Calculated properties

## Co2Nb in P6_3/mmc, +1.6% (0001) biaxial strain, out-of-plane dimension fixed
DFT (PBEsol) results
electronic DOS in a window of about ±0.4 eV centered on the Fermi energy: 1.484 states/eV per atom
spin polarization near E_F: -8.45 %
largest atomic spin magnetic moment: 0.892 μB
strain energy per atom: 10.06 meV/atom
mean in-plane stress σ_∥ (positive = tensile): 8.185 GPa

## AlCr2Ta2C3 in P6_3/mmc, (0001) in-plane biaxial strain of +0.5%
DFT (PBEsol) results
electronic DOS in a window of about ±0.4 eV centered on the Fermi energy: 0.490 states/eV per atom
spin polarization near E_F: 8.55 %
largest atomic spin magnetic moment: 0.918 μB
strain energy per atom: 0.798 meV/atom
mean in-plane stress σ_∥ (positive = tensile): 2.030 GPa

## CoSb3Se3S5 in Cm
r2SCAN+rVV10 results
electronic DOS in a window of about ±0.4 eV centered on the Fermi energy: 0.378 states/eV per atom

## CrW2TiN4 in P3m1, (0001) in-plane biaxial strain of -3.6%
DFT (PBEsol) results
electronic DOS in a window of about ±0.4 eV centered on the Fermi energy: 0.460 states/eV per atom
strain energy per atom: 64.61 meV/atom
mean in-plane stress σ_∥ (positive = tensile): -31.97 GPa

## Al3Co6Y2B in P-6m2
DFT (PBEsol) results
electronic DOS in a window of about ±0.4 eV centered on the Fermi energy: 0.980 states/eV per atom
spin polarization near E_F: -17.94 %
largest atomic spin magnetic moment: 0.201 μB

## Pb4Ni in P3_121
BEEF-vdW results
electronic DOS in a window of about ±0.4 eV centered on the Fermi energy: 0.531 states/eV per atom

## HfNbCrN3 in C2/c
HSE12s results
electronic DOS in a window of about ±0.4 eV centered on the Fermi energy: 0.211 states/eV per atom
spin polarization near E_F: 19.58 %
largest atomic spin magnetic moment: 2.862 μB

## Sn6Ge7Pb3 in Pm, at 1 gigapascals
hybrid DFT (HSE06) results
electronic DOS in a window of about ±0.4 eV centered on the Fermi energy: 0.116 states/eV per atom